Computed values

Within r2SCAN meta-GGA, dissolved Mg in IrO2 (P42/mnm) (rich limits set by the pure elements or spontaneous vacancies, ignoring other compounds) (remark: this method missed its lab check; this route is in doubt) is found to have an equilibrium activation energy of diffusion by Ir vacancies, from its most stable site (Ir-rich) of 8.92 eV and an equilibrium activation energy of diffusion by Ir vacancies, from its most stable site (O-rich) of 6.07 eV.